We ran PBEsol ΔSCF on r2SCAN+rVV10 geometries on a surface Si atom (bonded to 3 Si, and to F of the adsorbate; 2.8 Å below the adsorbate-free surface's top heavy atom; one of 2 alike) beside reacted ClF3 (split into Cl (on Si) and 3 × F (on Si)) on Si(100)-(2×1), with one OH and one H on each dimer, and every OH on the same side of the row (coverage 0.85 per nm²) (remark: other products may be lower) and found that its core-level Si 2p3/2 binding energy (from the vacuum level of the adsorbate-free surface, calibrated to one measured line) is 104.58 eV and its core-level Si 2p3/2 binding-energy shift (relative to the substrate's own line) is 0.87 eV.
When a Si atom (in C7H8OSi; bonded to O and C, and to 2 O of the surface) of the adsorbed product of the step O-H* + O-SiPh(OMe)2* → (O)2SiPh(OMe)* + MeOH (earlier: SiPh(OMe)3 binds at O-H and loses OMe as MeOH) on am-SiO2 with a surface OH concentration of 4.1 per nm² (coverage 0.69 per nm²) is calculated with r2SCAN ΔSCF on r2SCAN+rVV10 geometries (remark: its lab check passed, but had no case like this; one small patch, and a learned potential made the glass; the surface is metastable, as it has a lower form; the product may have lower forms), the core-level Si 2p3/2 binding energy (from the vacuum level of the adsorbate-free surface, calibrated to one measured line) is 108.08 eV, the core-level Si 2p3/2 binding-energy shift (relative to the substrate's own line) is -0.78 eV, the initial-state part of the Si 2p3/2 shift (relative to the substrate's own line) is -0.60 eV and the final-state (screening) part of the Si 2p3/2 shift (relative to the substrate's own line) is -0.18 eV.
When a surface Si atom (bonded to 3 Co and 3 Si, and to Cl of the adsorbate; level with the adsorbate-free surface's top heavy atom; one of 2 alike) beside reacted BCl3 (split into BCl2 (on Co and Si) and Cl (on Co and Si)) on pristine CoSi2(111) terminated by a complete Si–Co–Si triple layer (coverage 0.91 per nm²) is calculated with r2SCAN ΔSCF on r2SCAN+rVV10 geometries (remark: its lab check passed, but had no case like this; other products may be lower), the core-level Si 2p3/2 binding energy (from the Fermi level, calibrated to one measured line) is 99.31 eV, the core-level Si 2p3/2 binding-energy shift (relative to the substrate's own line) is -0.08 eV, the initial-state part of the Si 2p3/2 shift (relative to the substrate's own line) is 0.17 eV and the final-state (screening) part of the Si 2p3/2 shift (relative to the substrate's own line) is -0.25 eV.
When a surface Si atom (bonded to 4 Ni and Si, and to O of the adsorbate; level with the adsorbate-free surface's top heavy atom) beside intact adsorbed W(CO)6 on bare (010) surface of NiSi (space group Pnma, b < a and b < c) (coverage 0.89 per nm²) is calculated with PBEsol ΔSCF on r2SCAN+rVV10 geometries (remark: its lab check passed, but had no case like this; the thin slab distorts; the surface is metastable, as it has a lower form; a bond of the surface opens), the core-level Si 2p3/2 binding energy (from the Fermi level, calibrated to one measured line) is 100.06 eV and the core-level Si 2p3/2 binding-energy shift (relative to the substrate's own line) is 0.30 eV.
We ran PBEsol ΔSCF on r2SCAN+rVV10 geometries on β-Si3N4(0001) with 6.0 F and 6.0 NH per nm² (remark: its lab check passed, but had no case like this) and found that its core-level Si 2p3/2 binding energy (interior line, about 4 Å deep, from the vacuum level, calibrated to one measured line) is 106.63 eV and its core-level N 1s binding energy (interior line, about 4 Å deep, from the vacuum level, calibrated to one measured line) is 402.81 eV.